| Crystal | Space group | System | Theory | Result | measured |
|---|---|---|---|---|---|
| orthorhombic FeSi2 | - | +3% biaxial strain in the (100) plane | PBEsol0 | calculated band gap 2.3 eV | unstrained FeSi2 (β, Cmce): band gap = 0.86 eV (77 K, indirect, optical measurements) |
| EuCo4P3 | P4/mmm | -1% biaxial strain in the (001) plane | PBEsol | unit cell dimension a 3.606 Å; c 8.073 Å; calculated density 7.601 g cm⁻³; average nearest-neighbor distance ⟨dNN⟩ 2.270 Å; shortest bond length from Co to its first coordination sphere 2.159 Å; distance from cobalt to the furthest atom in its first coordination sphere 2.218 Å | - |
| C6Cl4Se6Ru2 | C2/m | at 2 GPa | r2SCAN+rVV10 | conduction-band effective mass 0.75 mₑ | - |
| ZrPt6Cu | P4/mmm | - | EAM (force field) | volume per atom 15 Å³ per atom | - |